Computed values

diffusion of the Si self-interstitial along the coincidence interface of Si-terminated CoSi2(111) with Ti(0001), 7:12 surface cells in registry, relative rotation 10.9°, titanium strained by -2.2% and -2.2% by RPBE (remark: the same calculation in r2SCAN missed its lab check; an idealized interface; may depend on the cell's width; metastable, as the host can rebuild around the defect; the defect probably lies lower away from the interface; not relaxed in its magnetic state; the defect's lowest form includes an antisite, and might come apart; the interface was relaxed in a higher electronic state) => lowest-direction migration energy relative to bulk -1.35 eV, migration barrier in the easiest direction minus the bulk's, plus the segregation energy -2.71 eV
diffusion of the Co vacancy along the coincidence interface of B20 CoSi(001) with TiN(001), near-coincidence 4:9 cell, rotated through 0°, TiN layer under -2.4% and -2.4% in-plane strain by r²SCAN (remark: this method missed its lab check; an idealized interface; the host has moments that may be an artifact; not relaxed in its magnetic state; the saddle's electronic state is unsure; the interface was relaxed in a higher electronic state) => lowest-direction migration energy relative to bulk -1.11 eV, migration barrier in the easiest direction minus the bulk's, plus the segregation energy -1.26 eV
diffusion of interstitial Al along the Σ3(111)[1-10] symmetric tilt grain boundary of RuAl with the CsCl structure by GGA-PBEsol (remark: not checked against measurements; the defect's lowest form includes an antisite, and might come apart; a path might leave an antisite behind) => lowest-direction migration energy relative to bulk 1.40 eV, migration barrier in the easiest direction minus the bulk's, plus the segregation energy -2.85 eV
diffusion of the Al interstitial or interstitialcy along the Σ7 (321)[-111] symmetric tilt grain boundary in diamond-cubic Si, charge +1 by GGA-PBEsol (remark: not checked against measurements; no finite-size charge correction; not relaxed in its magnetic state) => lowest-direction migration energy relative to bulk -0.71 eV
diffusion of the Si self-interstitial along the Σ11 (113)[1-10] symmetric tilt grain boundary in fluorite CoSi2 by r²SCAN (remark: not checked against measurements; may depend on the cell's width; the defect's lowest form includes an antisite, and might come apart) => lowest-direction migration energy relative to bulk -1.67 eV, migration barrier in the easiest direction minus the bulk's, plus the segregation energy -1.79 eV
diffusion of the Si self-interstitial along the Σ5 (210)[001] symmetric tilt grain boundary in fluorite NiSi2 by r²SCAN (remark: not checked against measurements; the defect's lowest form includes an antisite, and might come apart) => lowest-direction migration energy relative to bulk -0.57 eV, migration barrier in the easiest direction minus the bulk's, plus the segregation energy -4.45 eV
diffusion of the Sc self-interstitial along the coincidence interface of Al3Sc(111) with O-terminated α-quartz SiO2(0001), matched at 3:4 surface cells, rotated by 30°, SiO2 strained by 1.7% and 1.7% by r²SCAN (remark: this method missed its lab check; an idealized interface; metastable, as the host can rebuild around the defect; a path might leave an antisite behind; may depend on the cell's width; the defect's lowest form includes an antisite, and might come apart; a lower structure may exist) => lowest-direction migration energy relative to bulk 1.08 eV, migration barrier in the easiest direction minus the bulk's, plus the segregation energy -3.33 eV
diffusion of the Ti self-interstitial along the coincidence interface of C54 TiSi2(001) with bcc Ta(110), matched at 6:15 surface cells, rotated by 10.7°, Ta strained by 1.6% and 0.2%, with a the shortest axis and c the longest by r²SCAN (remark: this method missed its lab check; an idealized interface; a path might leave an antisite behind) => lowest-direction migration energy relative to bulk 1.61 eV, migration barrier in the easiest direction minus the bulk's, plus the segregation energy -1.54 eV
diffusion of the Ni self-interstitial along the metastable form of the coincidence interface of Si-terminated NiSi2(111) with N-terminated TiN(111), matched at 7:12 surface cells, rotated by 10.9°, TiN strained by -2.8% and -2.8% by r²SCAN (remark: this method missed its lab check; an idealized interface; the defect's lowest form includes an antisite, and might come apart; a path might leave an antisite behind; the clean interface may be only metastable) => lowest-direction migration energy relative to bulk 0.21 eV, migration barrier in the easiest direction minus the bulk's, plus the segregation energy -1.84 eV